DFT results

GaAl3As4 (Amm2) by DFT (PBEsol) => volume 22.9 Å³ per atom